tetragonal Ca5Zn3 in I4/mcm by r2SCAN meta-GGA → percent change of axes for 1 percent of volume (a) 0.28, percent change of axes for 1 percent of volume (c) 0.44
SrCaIrO6 in P-31c by r2SCAN meta-GGA → Curie temperature 137 K, spin wave stiffness 355 meV Å², exchange stiffness 1.0 pJ/m
β-Mg2V2O7, Si at the vanadium position, Wyckoff position 2i (0.36, 0.29, 0.86), at the chemical potential limit that most favours the defect by r2SCAN with HSE06 band edges → formation energy with Fermi level at valence band top (charge +2) 0.90 eV, formation energy with Fermi level at valence band top (charge 0) 1.56 eV, formation energy with Fermi level at valence band top (charge -1) 3.34 eV
half-Heusler TiRhSb, n-type conduction by HSE06+SOC → highest power factor over relaxation time (300 K) 29 ×10¹⁰ W/(m K² s), highest power factor over relaxation time (600 K) 65 ×10¹⁰ W/(m K² s), highest power factor over relaxation time (900 K) 85 ×10¹⁰ W/(m K² s)